Computed values

When Cl substituting for S in Pd2AgS3 [P-3m1] (1 in 18) is calculated with PET-MAD-S 1.6 (machine-learned potential), the substitution energy is -0.48 eV.

When a (010)-oriented surface of Sr3In4Al2 [C2/m] (4.9 Å thick film) is calculated with HSE06, the calculated band gap is 0.00 eV.

We ran r2SCAN on Nb substituting for Ru in RuO2 [Pa-3] (1 in 8) and found that its lattice constant a is 4.869 Å, its mean distance from the doped site to its 6 nearest neighbours is 2.038 Å and its change in volume per atom is 1.893 %.

We ran HSE06 on a neutral Ti vacancy (site 3 of 4) in ZrTi4VN6 [P1] (supercell size: 36 atoms, reference: pure elements) (remark: doubtful: it includes the strain energy of another functional's geometry) and found that its formation energy is 3.01 eV.

When PdAu8 [I4/mmm] is calculated with PET-MAD-S 1.6 (machine-learned potential), the formation energy is -0.04 eV per atom.

When Mg2Zn6SeS3Te4 [Fmm2] is calculated with PBEsol, the volume is 24.7 Å³ per atom.

When Sb on the Sn site (5-fold site) in Ba2Pd4Sn3Bi [C222] (1 in every 9 substituted) is calculated with r2SCAN, the density of states within about 0.4 eV of the Fermi level is 0.501 states/eV per atom.

We ran r2SCAN on a (100)-oriented surface of FeBi2F8 [C2/m] (9.3 Å thick film) and found that its net magnetic moment is 0.36 μB per atom.

We ran PET-OMat-S (machine-learned potential) on a neutral K vacancy in KBr3 [R-3m] (32-atom cell, Br-rich) and found that its formation energy is -0.38 eV.

We ran evGW0@r2SCAN on Ba3SiO5 [P-43m] and found that its calculated widest gap near the Fermi level is 4.446 eV and its calculated gap between filled and empty levels is 4.446 eV.

When a (100)-oriented surface of CaRh2Ge2 [I4/mmm] (8.2 Å thick film) is calculated with r2SCAN+rVV10, the density of states within about 0.2 eV of the Fermi level is 0.386 states/eV per atom.

When Ti on the Hf site in HfS3 [P21/m] (1 in every 8 substituted) is calculated with HISS, the calculated widest gap near the Fermi level is 2.241 eV and the calculated gap between filled and empty levels is 2.241 eV. Measurements on undoped HfS3 (ZrSe3 type, P21/m) find an optical gap of 1.95 eV (diffuse reflectance spectroscopy).

We ran MACE-MPA-0 (machine-learned potential) on a (110)-oriented surface of CoAgCu [C2/m] (10.1 Å thick film) and found that its surface energy is 1.25 J/m².

When BaMgSi [Pnma] is calculated with HISS+SOC, the calculated smallest direct gap is 0.471 eV.

We ran PET-MAD-S 1.6 (machine-learned potential) on KAt [Fm-3m] and found that its volume is 50.0 Å³ per atom.

We ran r2SCAN on a (100)-oriented surface of TaNi4Ga [C2/m] (8.5 Å thick film) and found that its density of states within about 0.2 eV of the Fermi level is 0.620 states/eV per atom.

We ran r2SCAN on Ni on the Pt site in Mo5RuPtAl [Pmm2] (1 in every 4 substituted) and found that its lattice constant a is 4.902 Å, its lattice constant b is 4.930 Å, its lattice constant c is 4.948 Å, its mean distance from the doped site to its 12 nearest neighbours is 2.723 Å and its change in volume per atom is -1.011 %.

When a (110)-oriented surface of CaYIr [F-43m] (7.1 Å thick film) is calculated with r2SCAN+D3(BJ)-ATM+SOC, the electron affinity is 3.03 eV.

We ran HSE06 on In on the Pd site in Pd2Sn3 [P63/mmc] (1 in every 12 substituted) (remark: doubtful) and found that its substitution energy is 1.88 eV.

We ran AM05 on Mo2Mn2VCo [C2/m] and found that its calculated band gap is 0.00 eV.

We ran vdW-DF3-opt2 on Ga5P4As [I-4m2] and found that its calculated smallest direct gap is 1.276 eV. Measurements on GaP0.8As0.2 (alloy, F-43m) find a smallest direct gap of 2.44 eV (polycrystal, 1e+17 carriers per cm³, 300 K, electroreflectance).

When Cd substituting for Bi (3-fold site) in CaBi2TiO6 [R3] (1 in 6) is calculated with sX-LDA, the calculated widest gap near the Fermi level is 2.260 eV, the calculated gap between filled and empty levels is 1.025 eV, the net spin moment of the cell is 1 μB and the largest spin moment on one atom is 0.296 μB.

When a (010)-oriented surface of Y4CuIn [P21/m] (10.4 Å thick film) is calculated with HSE06, the density of states within about 0.2 eV of the Fermi level is 0.759 states/eV per atom.

We ran HSE06 on a (100)-oriented surface of Ir3Co [Imm2] (6.7 Å thick film) (remark: doubtful) and found that its work function is 4.63 eV.

We ran r2SCAN on Ca2PtO4 [Cmmm] and found that its lattice constant a is 6.782 Å, its lattice constant b is 9.212 Å and its lattice constant c is 3.229 Å.

When a neutral Cr vacancy in Ta2CrRu [Fm-3m] (32-atom cell) is calculated with HSE06, the density of states within about 0.4 eV of the Fermi level is 0.225 states/eV per atom.

We ran r2SCAN on a neutral Si vacancy (next to 4 Si and 8 Ti) in ZrTi3V2Si6 [Pm] (24-atom supercell) and found that its density of states within about 0.4 eV of the Fermi level is 0.660 states/eV per atom.

When Cu4In4Se5S3 [Imm2] is calculated with B3LYP, the median energy of the optical transitions is 5.577 eV.

We ran MS-B86bl on the neutral O interstitial in Pt5In2 [Cccm] (28-atom supercell) and found that its density of states within about 0.4 eV of the Fermi level is 0.529 states/eV per atom.

When a 2D form of Mo3S5Te is calculated with r2SCAN (remark: doubtful), the electron affinity is 3.87 eV.

We ran r2SCAN on a (010)-oriented surface of Co3PdNi6 [P21/m] (7.0 Å thick film) and found that its net magnetic moment is 1.06 μB per atom.

When a (110)-oriented surface of MoCo2Al [P4/mmm] (5.7 Å thick film) is calculated with r2SCAN, the density of states within about 0.2 eV of the Fermi level is 0.947 states/eV per atom.